Calculated properties

HSE gives the Oᵢ defect in bixbyite In₂O₃ [Ia3̄] (charge -1, spin 1/2, about C1 symmetry, nucleus: In with 6 O at 2.14 to 2.23 Å, 3.64 Å from the atom with the most spin) (remark: this charge is never the stable one; the isotropic part lacks core polarization) an isotropic ¹¹⁵In hyperfine coupling a of -55.7 MHz and an axial ¹¹⁵In hyperfine coupling b (A∥ = a + 2b) of 0.96 MHz.

transition-state theory on ωB97M(2)//PBE0-D3(BJ) gives the gas-phase reaction SiMe3(vinyl) → SiHMe3 + C2H2 (remark: not checked against measurements) a log10 of the high-pressure rate constant in s⁻¹ (200 °C) of -27.7, a log10 of the high-pressure rate constant in s⁻¹ (300 °C) of -20.5 and a log10 of the high-pressure rate constant in s⁻¹ (400 °C) of -15.4.

LAK on r2SCAN geometries predicts that an O atom (bonded to 1 In, 1 Ga and 1 Zn; 3.79 Å from the defect) at an O vacancy (charge 0; the missing O was bonded to 2 In, 1 Ga and 1 Zn; nearest metals Zn at 1.8 Å, In at 1.9 Å, In at 2.7 Å, Ga at 3.3 Å and Ga at 3.5 Å) in a-InGaZnO₄ cooled at a rate of 270 × 10¹² K/s (remark: such values missed their lab check; a learned potential made the glass; includes a lasting rearrangement of the glass) has a quadrupole coupling C_Q of ¹⁷O of 3.31 MHz.

optB88-vdW//r2SCAN+rVV10 predicts that the reaction Ru(EtCp)(dmpd) → Ru(dmpd)* + EtCp* (Ru(EtCp)(dmpd) = (2,4-dimethylpentadienyl)(ethylcyclopentadienyl)ruthenium) at a full inhibitor layer of ethanol (bound by EtOH → C2H5O* + ½ H2; 6.7 per nm²) on clean (100) surface of TiN (surface cell area 1.78 nm²) (remark: not checked against measurements; a surface atom is drawn up, over an unknown barrier; from a constrained structure, not a true saddle) has a transition-state energy (relative to the separated reactants) of 5.79 eV, an activation barrier (from the adsorbed state) of 6.52 eV and a shift of the transition-state energy by the inhibitor (inhibited less uninhibited surface, each at its best site) of 5.60 eV.